Simulation summary

formula, space group, case, method, remark, result
In4GaAs3Sb2, Cm, "neutral In vacancy (site 4 of 4), 30-atom cell", DFT (r2SCAN), -, computed energy of the lowest unoccupied state relative to the highest occupied state 0.000 eV
MgIr₄(110) surface, No. 87, 8.6 Å film, HSEsol, -, density of states within about 0.2 eV of the Fermi energy 0.513 states/eV per atom
Mg3Cd2HgTe6, Cm, -, DFT (r2SCAN), -, computed band gap 1.40 eV
YMn₂B₂(100) surface, No. 139, 3.4 Å film, DFT (r2SCAN), doubtful, work function φ 3.20 eV
CeH₂P₂O₆, -, "La dopant on a Ce site in a sheet, 1 in 4", GAM, -, work function φ 6.83 eV
Hf3RhPd2Al3, P-62m, "(10-10) surface, 6.2 Å film", HSEsol, -, work function φ 3.76 eV
delta-WN, No. 187, "As dopant on a W site, 1 in 18", DFT (r2SCAN), -, energy of substitution 2.18 eV
Al₃InBr₁₂, No. 5, -, HSE06+D3, -, mean separation ⟨d⟩ between indium and its 6 closest neighbors 2.672 angstrom; mean separation ⟨d⟩ between aluminum and its 6 closest neighbors 2.502 angstrom
Sr2N2F, C2/c, "(010) surface, 6.3 Å film", DFT (r2SCAN), -, density of states within about 0.2 eV of the Fermi energy 0.558 states/eV per atom
NbMoSe₄, No. 12, -, MS-B86bl, -, density of states within about 0.4 eV of the Fermi energy 0.524 states/eV per atom
A15 Mo3Si, Pm-3n, "La substituting for Mo, 1 in 24", DFT-PBEsol, -, unit-cell edge length a 4.905 angstrom; mean dopant-site bond length (CN = 14) 2.925 angstrom; volume change per atom 2.696 %
Hf₉Zr₁₃Ta₂N₂₄, No. 157, middle pair, hybrid DFT (HSE06), doubtful: it includes the strain energy of another functional's geometry, pairwise interaction energy ΔE_int (positive = repulsive) -0.006 eV